amorphous phase of In-Ga-Zn-O with 2:3:1 cation stoichiometry, O atom (bonded to 1 In and 2 Ga; 3.92 Å from the defect) (the lower in coupling of 2 such) at interstitial H (charge -1; as a hydroxyl; nearest metals Zn at 2.3 Å, Ga at 2.5 Å, In at 2.7 Å, In at 3.0 Å and Ga at 3.1 Å); DFT (r2SCAN) (remark: such values missed their lab check; a learned potential made the glass; it may ionize in a larger cell; metals trap two of the electrons, and in HSE06 such forms are almost never as stable as charge +1; includes a lasting rearrangement of the glass); ¹⁷O C_Q 4.10 MHz; asymmetry parameter η of the electric field gradient tensor 0.77
amorphous In-Ga-Zn oxide (In:Ga:Zn = 1:1:2), O atom (bonded to 2 In, 1 Ga and 1 Zn at 1.88 to 2.22 Å), defect-free, quenched sample 7; r2SCAN with semicore states (remark: such values missed their lab check; a learned potential made the glass); ¹⁷O C_Q -2.06 MHz
amorphous phase of In-Ga-Zn-O with 2:1:2 cation stoichiometry, O atom (bonded to 3 In and 1 Zn; 2.82 Å from the defect) at an O vacancy (charge 0; the missing O was bonded to 3 In and 1 Zn; nearest metals In at 1.7 Å, Zn at 1.8 Å, In at 2.1 Å, In at 2.6 Å and Zn at 3.5 Å); DFT (r2SCAN) (remark: such values missed their lab check; a learned potential made the glass); ¹⁷O C_Q -2.80 MHz; asymmetry parameter η of the electric field gradient tensor 0.16
amorphous phase of In-Ga-Zn-O with 1:4:1 cation stoichiometry, O atom (bonded to 1 In and 2 Ga; 2.90 Å from the defect) at an O vacancy (charge 0; the missing O was bonded to 1 In and 2 Ga; nearest metals Ga at 1.8 Å, In at 1.8 Å, Ga at 2.6 Å, Ga at 3.3 Å and Ga at 3.3 Å); LAK on r2SCAN geometries (remark: such values missed their lab check; a learned potential made the glass); ¹⁷O C_Q 4.81 MHz